MgCo2Mn2O8 in Imm2
functional: time-dependent r2SCAN
main peak of electron energy loss by TDDFT: 26.6 eV

Cs3LaBi2O6 in P-3m1
functional: r2SCAN+rVV10
shear modulus: 20 GPa
Young's modulus: 50 GPa

BCAO (BaCo2(AsO4)2) in P-3
functional: r2SCAN+U
net magnetic moment: 0.00 μB/atom

β-germanium nitride in P6_3/m, (12-30) surface
functional: r²SCAN
surface energy: 2.02 J/m2